DFT results

Task: estimate the LAK on r²SCAN geometries result for an O atom (bonded to 3 In and 1 Ga; 3.39 Å from the defect) at an O vacancy holding one H (charge +1; as H on metal; the missing O was bonded to 1 In and 2 Ga; nearest metals In at 1.6 Å, Ga at 1.9 Å, Ga at 3.2 Å, In at 3.2 Å and Ga at 3.3 Å) in amorphous In-Ga-O with In:Ga = 2:1 (remark: such values missed their lab check; a learned potential made the glass; includes a lasting rearrangement of the glass).
Answer: ¹⁷O NMR quadrupolar coupling parameter C_Q 2.06 MHz

Task: estimate the LAK on r²SCAN geometries result for an O atom (bonded to 1 In and 3 Zn at 1.93 to 2.11 Å) in amorphous 2:1:3 indium-gallium-zinc oxide (defect-free quenched configuration #3) (remark: such values missed their lab check; a learned potential made the glass).
Answer: ¹⁷O NMR quadrupolar coupling parameter C_Q 2.07 MHz

Task: estimate the LAK on r²SCAN geometries result for an O atom (bonded to 2 Ga and 1 Zn; 3.56 Å from the defect) at an O vacancy holding one H (charge -1; as H on metal; the missing O was bonded to 2 Ga and 2 Zn; nearest metals Ga at 1.8 Å, Zn at 2.2 Å, Ga at 2.4 Å, Zn at 3.3 Å and Ga at 3.6 Å) in amorphous 1:3:2 indium-gallium-zinc oxide (remark: such values missed their lab check; a learned potential made the glass; metals trap two of the electrons, and in HSE06 such forms are almost never as stable as charge +1).
Answer: ¹⁷O NMR quadrupolar coupling parameter C_Q -2.49 MHz

Task: estimate the DFT (r2SCAN) result for an O atom (bonded to 4 In; to 3 In without the defect; 2.52 Å from the defect) at an O vacancy holding two H (charge 0; as two H on metals; the missing O was bonded to 3 In and 1 Zn; nearest metals In at 2.0 Å, In at 2.1 Å, In at 2.4 Å, Zn at 2.7 Å and In at 3.3 Å) in amorphous In-Zn oxide (In:Zn = 2:1) (remark: such values missed their lab check; a learned potential made the glass).
Answer: ¹⁷O NMR quadrupolar coupling parameter C_Q 2.68 MHz and EFG tensor asymmetry 0.82

Task: estimate the LAK on r²SCAN geometries result for an O atom (bonded to 3 In and 1 Zn; 3.47 Å from the defect) at an O vacancy (charge 0; the missing O was bonded to 3 In and 1 Zn; nearest metals Zn at 1.6 Å, In at 2.0 Å, In at 2.0 Å, In at 2.9 Å and In at 3.1 Å) in amorphous In-Zn-O with In:Zn = 1:1 (remark: such values missed their lab check; a learned potential made the glass).
Answer: ¹⁷O NMR quadrupolar coupling parameter C_Q -2.31 MHz

Q: What does DFT (r2SCAN) give for an O atom (bonded to 3 In; to 4 In without the defect; 2.51 Å from the defect) at an O vacancy (charge 0; the missing O was bonded to 3 In; nearest metals In at 1.7 Å, In at 1.8 Å, In at 2.1 Å, In at 3.5 Å and In at 3.8 Å) in amorphous In-Zn-O with In:Zn = 5:1 (remark: such values missed their lab check; a learned potential made the glass; it may ionize in a larger cell)?
A: The ¹⁷O NMR quadrupolar coupling parameter C_Q is 3.42 MHz and the EFG tensor asymmetry is 0.33.

Task: estimate the HSE06 on r²SCAN geometries result for an O atom (bonded to 1 In and 2 Ga; 3.54 Å from the defect) at an O vacancy holding one H (charge -1; as H on metal; the missing O was bonded to 1 In and 2 Ga; nearest metals Ga at 1.4 Å, Ga at 1.6 Å, In at 2.4 Å, Ga at 2.9 Å and Ga at 3.4 Å) in amorphous In-Ga-O with In:Ga = 1:5 (remark: such values missed their lab check; a learned potential made the glass; metals trap two of the electrons, and in HSE06 such forms are almost never as stable as charge +1; the sign means little, as η is near 1).
Answer: ¹⁷O NMR quadrupolar coupling parameter C_Q 5.28 MHz

Task: estimate the DFT (r2SCAN) result for an O atom (bonded to 2 In, 1 Ga and 1 Zn; 3.03 Å from the defect) at interstitial H (charge +1; as a hydroxyl; nearest metals Zn at 2.4 Å, Zn at 2.5 Å, In at 2.6 Å, Ga at 2.6 Å and Ga at 2.8 Å) in amorphous 4:1:1 indium-gallium-zinc oxide (remark: such values missed their lab check; a learned potential made the glass).
Answer: ¹⁷O NMR quadrupolar coupling parameter C_Q 1.91 MHz and EFG tensor asymmetry 0.81

Q: What does DFT (r2SCAN) give for an O atom (bonded to 1 In and 2 Ga; 3.17 Å from the defect) at an O vacancy (charge +2; the missing O was bonded to 2 Ga; nearest metals Ga at 2.2 Å, Ga at 2.7 Å, Ga at 2.9 Å, In at 3.4 Å and In at 3.5 Å) in amorphous In-Ga-O with In:Ga = 1:2 (remark: such values missed their lab check; a learned potential made the glass)?
A: The ¹⁷O NMR quadrupolar coupling parameter C_Q is 5.06 MHz and the EFG tensor asymmetry is 0.40.

Q: What does r²SCAN with semicore states give for an O atom (bonded to 2 In and 2 Ga at 1.84 to 2.57 Å) in amorphous In-Ga-O with In:Ga = 1:1 (defect-free quenched configuration #8) (remark: such values missed their lab check; a learned potential made the glass)?
A: The ¹⁷O NMR quadrupolar coupling parameter C_Q is 3.72 MHz.

Task: estimate the LAK on r²SCAN geometries result for an O atom (bonded to 1 Ga and 2 Zn at 1.83 to 1.95 Å) in amorphous Ga-Zn oxide (Ga:Zn = 1:2) (defect-free, quenched sample 5) (remark: such values missed their lab check; a learned potential made the glass).
Answer: ¹⁷O NMR quadrupolar coupling parameter C_Q 4.08 MHz

Q: What does LAK on r²SCAN geometries give for an O atom (bonded to 2 Ga and 1 Zn at 1.83 to 1.94 Å) in amorphous Ga-Zn-O with Ga:Zn = 5:1 (defect-free quenched configuration #4) (remark: such values missed their lab check; a learned potential made the glass)?
A: The ¹⁷O NMR quadrupolar coupling parameter C_Q is 4.41 MHz.

Q: What does DFT (r2SCAN) give for an O atom (bonded to 1 In and 2 Ga; 3.64 Å from the defect) at an O vacancy with one H 2.5 Å away (charge -1; as H on metal; the missing O was bonded to 2 In, 1 Ga and 1 Zn; the metals nearest to the vacant site are In at 1.8 Å, In at 1.9 Å, In at 2.7 Å, In at 3.3 Å and Ga at 3.6 Å) in amorphous 5:1:3 indium-gallium-zinc oxide (remark: such values missed their lab check; a learned potential made the glass; it may ionize in a larger cell; metals trap two of the electrons, and in HSE06 such forms are almost never as stable as charge +1)?
A: The ¹⁷O NMR quadrupolar coupling parameter C_Q is 3.69 MHz and the EFG tensor asymmetry is 0.39.

Task: estimate the DFT (r2SCAN) result for an O atom (neighbours Zn at 1.88 Å (which has 4 O), Zn at 1.96 Å (4 O), Zn at 1.97 Å (4 O), Zn at 2.04 Å (3 O); 3.03 Å from the defect) at interstitial H (charge -1; as H on metal; nearest metals Zn at 1.6 Å, Ga at 2.1 Å, Ga at 2.4 Å, Zn at 3.0 Å and Zn at 3.1 Å) in amorphous Ga-Zn oxide (Ga:Zn = 1:1) (remark: such values missed their lab check; a learned potential made the glass; usually not the lowest form at this charge).
Answer: ¹⁷O NMR quadrupolar coupling parameter C_Q -1.77 MHz and EFG tensor asymmetry 0.56

Q: What does LAK on r²SCAN geometries give for an O atom (bonded to 3 Ga; 2.57 Å from the defect) at an O vacancy holding two H (charge +2; as one H on metal and a hydroxyl; the missing O was bonded to 1 In, 1 Ga and 1 Zn; nearest metals Ga at 2.1 Å, Zn at 2.2 Å, In at 2.7 Å, Ga at 2.8 Å and Zn at 3.1 Å) in amorphous 1:4:1 indium-gallium-zinc oxide (remark: such values missed their lab check; a learned potential made the glass)?
A: The ¹⁷O NMR quadrupolar coupling parameter C_Q is 4.23 MHz.

Task: estimate the DFT (r2SCAN) result for an O atom (bonded to 1 In and 2 Zn; 3.01 Å from the defect) at interstitial H (charge -1; as H on metal; nearest metals Zn at 1.6 Å, Ga at 1.7 Å, Ga at 3.5 Å, In at 3.5 Å and In at 3.6 Å) in amorphous 1:1:2 indium-gallium-zinc oxide (remark: such values missed their lab check; a learned potential made the glass; usually not the lowest form at this charge).
Answer: ¹⁷O NMR quadrupolar coupling parameter C_Q 4.24 MHz and EFG tensor asymmetry 0.79

Task: estimate the LAK on r²SCAN geometries result for an O atom (of a hydroxyl; neighbours In at 2.15 Å (which has 5 O), In at 2.17 Å (5 O), In at 2.52 Å (6 O); H at 0.989 Å; 0.99 Å from the defect) at an O vacancy holding two H (charge +2; as one H on metal and a hydroxyl; the missing O was bonded to 4 In; nearest metals In at 2.0 Å, In at 2.3 Å, In at 2.4 Å, In at 2.9 Å and In at 4.0 Å) in non-crystalline In2O3 (remark: such values missed their lab check; a learned potential made the glass; the sign means little, as η is near 1).
Answer: ¹⁷O NMR quadrupolar coupling parameter C_Q 4.56 MHz and EFG tensor asymmetry 0.97

Q: What does DFT (r2SCAN) give for an O atom (bonded to 2 In and 1 Ga; 3.96 Å from the defect) at an O vacancy holding one H (charge -1; as H on metal; the missing O was bonded to 3 In and 1 Zn; nearest metals In at 2.0 Å, Zn at 2.2 Å, In at 2.3 Å, In at 2.3 Å and Ga at 3.0 Å) in amorphous In-Ga-Zn oxide (In:Ga:Zn = 3:1:1) (remark: such values missed their lab check; a learned potential made the glass; it may ionize in a larger cell; metals trap two of the electrons, and in HSE06 such forms are almost never as stable as charge +1; includes a lasting rearrangement of the glass)?
A: The ¹⁷O NMR quadrupolar coupling parameter C_Q is 4.61 MHz and the EFG tensor asymmetry is 0.86.

Task: estimate the r²SCAN with semicore states result for an O atom (bonded to 3 Zn at 1.85 to 1.89 Å) in amorphous In-Zn-O with In:Zn = 1:3 (defect-free quenched configuration #6) (remark: such values missed their lab check; a learned potential made the glass).
Answer: ¹⁷O NMR quadrupolar coupling parameter C_Q 4.62 MHz

Q: What does DFT (r2SCAN) give for an O atom (neighbours Ga at 1.88 Å (which has 4 O), Zn at 1.93 Å (4 O), Zn at 2.09 Å (4 O), Zn at 2.10 Å (4 O); 1.54 Å from the defect) at an O vacancy (charge +2; the missing O was bonded to 1 Ga and 3 Zn; nearest metals Zn at 1.8 Å, Zn at 2.1 Å, Zn at 2.3 Å, Ga at 2.5 Å and Zn at 3.2 Å) in amorphous Ga-Zn oxide (Ga:Zn = 1:5) (remark: such values missed their lab check; a learned potential made the glass)?
A: The ¹⁷O NMR quadrupolar coupling parameter C_Q is -3.09 MHz and the EFG tensor asymmetry is 0.29.

Q: What does r²SCAN with semicore states give for an O atom (bonded to 1 Ga and 2 Zn at 1.82 to 2.10 Å) in amorphous 3:2:1 indium-gallium-zinc oxide (defect-free quenched configuration #3) (remark: such values missed their lab check; a learned potential made the glass)?
A: The ¹⁷O NMR quadrupolar coupling parameter C_Q is 4.36 MHz.

Task: estimate the LAK on r²SCAN geometries result for an O atom (bonded to 3 In and 1 Zn; 3.30 Å from the defect) at an O vacancy with one H 2.3 Å away (charge -1; as H on metal; the missing O was bonded to 1 In and 2 Ga; the metals nearest to the vacant site are Ga at 1.7 Å, In at 1.7 Å, Ga at 2.2 Å, Zn at 3.2 Å and In at 3.2 Å) in amorphous 2:1:1 indium-gallium-zinc oxide (remark: such values missed their lab check; a learned potential made the glass; it may ionize in a larger cell; metals trap two of the electrons, and in HSE06 such forms are almost never as stable as charge +1).
Answer: ¹⁷O NMR quadrupolar coupling parameter C_Q -2.78 MHz

Q: What does LAK on r²SCAN geometries give for an O atom (bonded to 3 In and 1 Zn; 3.14 Å from the defect) at an O vacancy (charge +2; the missing O was bonded to 2 In and 2 Ga; nearest metals Ga at 2.4 Å, In at 2.5 Å, Ga at 2.6 Å, In at 2.9 Å and In at 3.6 Å) in amorphous 2:3:1 indium-gallium-zinc oxide (remark: such values missed their lab check; a learned potential made the glass)?
A: The ¹⁷O NMR quadrupolar coupling parameter C_Q is -2.66 MHz.

Q: What does LAK on r²SCAN geometries give for an O atom (bonded to 1 In, 1 Ga and 2 Zn; 3.39 Å from the defect) at interstitial H (charge -1; as H on metal; nearest metals Zn at 1.6 Å, Zn at 1.7 Å, Zn at 2.9 Å, Zn at 3.1 Å and Zn at 3.2 Å) in amorphous 1:3:6 indium-gallium-zinc oxide (remark: such values missed their lab check; a learned potential made the glass; usually not the lowest form at this charge; includes a lasting rearrangement of the glass)?
A: The ¹⁷O NMR quadrupolar coupling parameter C_Q is -1.74 MHz.